Calculated properties

Hg4Zn4SeSTe6 (Cm, no. 8); LDA (remark: doubtful: it includes the strain energy of another functional's geometry); formation energy: -0.23 eV per atom
TaTi3C3 (Cmcm, no. 63); PBEsol; formation energy: -0.82 eV per atom
Sc2Cu2Bi (P4/mbm); PBEsol; formation energy: -0.38 eV per atom
Hg2ZnMgSTe3 (Pm, no. 6); r2SCAN (remark: doubtful: it includes the strain energy of another functional's geometry); formation energy: -0.54 eV per atom
InNbTi2 (P4/mmm, no. 123); r2SCAN; formation energy: -0.21 eV per atom
Nb2V2C3 (C2/m); r2SCAN; formation energy: -0.71 eV per atom
Au2In3P5 (C2/m, no. 12); TM (remark: doubtful: it includes the strain energy of another functional's geometry); formation energy: 0.11 eV per atom
PdBaO3 (P6_3mc, no. 186); HSE06; formation energy: -1.50 eV per atom
Zn6Cd6S9TeSe2 (P31m, no. 157); r2SCAN; formation energy: -0.81 eV per atom
ZrCu2Sn (P63/mmc); MACE-MPA-0 (machine-learned potential); formation energy: -0.26 eV per atom
Cd2BaRb2Se3S (Cm, no. 8); AM05 (remark: doubtful: it includes the strain energy of another functional's geometry); formation energy: -1.23 eV per atom
IrYSi3 (I4mm, no. 107); MS-PBEl (remark: doubtful: it includes the strain energy of another functional's geometry); formation energy: -0.73 eV per atom